* amorphous InGaZnO4, O atom (bonded to 1 In, 1 Ga and 1 Zn; 3.18 Å from the defect) at an O vacancy (charge 0; the missing O was bonded to 3 In and 1 Zn; nearest metals In at 1.3 Å, In at 2.1 Å, Zn at 2.2 Å, In at 2.9 Å and Ga at 3.0 Å): LAK on r2SCAN geometries (remark: such values missed their lab check; a learned potential made the glass) electric quadrupole coupling constant C_Q of the O-17 nucleus 4.43 MHz
* amorphous indium gallium oxide with an atomic In:Ga ratio of 3:1, O atom (bonded to 3 In and 1 Ga; 2.80 Å from the defect) at interstitial H (charge -1; as H on metal; nearest metals Ga at 1.5 Å, In at 2.3 Å, In at 2.5 Å, In at 3.3 Å and Ga at 3.4 Å): r2SCAN (remark: such values missed their lab check; a learned potential made the glass; usually not the lowest form at this charge; includes a lasting rearrangement of the glass; the sign means little, as η is near 1) electric quadrupole coupling constant C_Q of the O-17 nucleus 2.59 MHz, EFG asymmetry parameter η 0.93
* amorphous indium gallium oxide with an atomic In:Ga ratio of 1:1, O atom (bonded to 2 In and 1 Ga; 3.77 Å from the defect) at an O vacancy (charge +2; the missing O was bonded to 3 In and 1 Ga; nearest metals In at 2.2 Å, Ga at 2.3 Å, In at 2.5 Å, In at 2.6 Å and Ga at 3.8 Å): LAK on r2SCAN geometries (remark: such values missed their lab check; a learned potential made the glass) electric quadrupole coupling constant C_Q of the O-17 nucleus -2.88 MHz
* amorphous Ga2O3 (a-Ga2O3), O atom (bonded to 3 Ga; 3.04 Å from the defect) at an O vacancy holding one H (charge -1; as H on metal; the missing O was bonded to 3 Ga; nearest metals Ga at 1.6 Å, Ga at 1.9 Å, Ga at 2.4 Å, Ga at 3.2 Å and Ga at 3.5 Å): HSE06 on r2SCAN geometries (remark: such values missed their lab check; a learned potential made the glass; metals trap two of the electrons, and in HSE06 such forms are almost never as stable as charge +1) electric quadrupole coupling constant C_Q of the O-17 nucleus 5.56 MHz
* amorphous multicomponent oxide with In, Ga and Zn cations in a mole ratio of 2:1:1, O atom (bonded to 2 In and 2 Zn at 1.98 to 2.15 Å), pristine, quenched model 2: LAK on r2SCAN geometries (remark: such values missed their lab check; a learned potential made the glass) electric quadrupole coupling constant C_Q of the O-17 nucleus -1.32 MHz
* amorphous indium zinc oxide with an atomic In:Zn ratio of 1:3, O atom (bonded to 1 In and 3 Zn; 3.79 Å from the defect) at interstitial H (charge -1; as H on metal; nearest metals Zn at 1.6 Å, Zn at 1.8 Å, Zn at 1.8 Å, Zn at 2.5 Å and Zn at 3.3 Å): LAK on r2SCAN geometries (remark: such values missed their lab check; a learned potential made the glass; usually not the lowest form at this charge) electric quadrupole coupling constant C_Q of the O-17 nucleus -2.04 MHz
* amorphous multicomponent oxide with In, Ga and Zn cations in a mole ratio of 10:1:1, O atom (bonded to 4 In at 2.09 to 2.28 Å), pristine, quenched model 1: LAK on r2SCAN geometries (remark: such values missed their lab check; a learned potential made the glass) electric quadrupole coupling constant C_Q of the O-17 nucleus -2.49 MHz